Calculated properties

## amorphous InGaZnO4 (a-InGaZnO4), Ga atom (bonded to 4 O; 3.28 Å from the defect) at interstitial H (charge -1; as a hydroxyl; nearest metals Zn at 2.3 Å, Zn at 2.5 Å, Zn at 2.6 Å, In at 2.7 Å and Ga at 3.3 Å)
HSE06 on r²SCAN geometries results
remark: such values missed their lab check; a learned potential made the glass; it may ionize in a larger cell; metals trap two of the electrons, and in HSE06 such forms are almost never as stable as charge +1
⁷¹Ga quadrupolar coupling constant C_Q: -18.0 MHz